Computed values

When Tl2GeTe5 (tetragonal, P4/mbm) is measured, the density is 7.34 g/cm³ (X-ray density). DFT-PBE gives Tl2GeTe5 [I4/mcm, No. 140] a mass density of 6.78 g/cm³, a signed distance to the hull of all other phases (positive above) of 15 meV atom⁻¹, a cohesive energy E_c of 2.62 eV atom⁻¹ and a total DOS at the Fermi energy of 0.12 per eV per atom.
DFT (r2SCAN) predicts that Ca2HgO3 [R-3m, No. 166] has a ΔE_f of -2.3 eV atom⁻¹.
r2SCAN+rVV10 predicts that CsAgRu2O6 [P-31m, No. 162] has a net magnetization of 0.0 Bohr magnetons per atom.
r2SCAN+rVV10 predicts that TlOCl [R-3m, No. 166] has an exfoliation energy of 14.6 meV/Å^2 and an electron affinity (EA) of the free-standing layer of 6.76 eV.
DFT (r2SCAN) predicts that Be2AlCl3F4 [Fmmm, No. 69] has a ΔE_f of -2.8 eV atom⁻¹.
DFT (r2SCAN) gives Li6CCl2 [Immm, No. 71] a bulk modulus B of 29 GPa.
DFT-PBE gives CsBF4 [F-43m, No. 216] a calculated direct band gap of 7.17 eV.
r2SCAN+rVV10 predicts that Li3CrF6 [P21/c, No. 14] has a ΔE_f of -3.2 eV atom⁻¹.